Calculated properties

[DFT (LDA)] AlCu (P4/mmm), (110) surface, 7.9 Å film: vacuum work function = 4.6 eV
[r2SCAN+D3(BJ)] wurtzite magnesium selenide (P63mc), (10-10) surface plane, slab thickness = 11.0 Å (remark: doubtful: it includes the strain energy of another functional's geometry): γ_surf = 0.6 J/m^2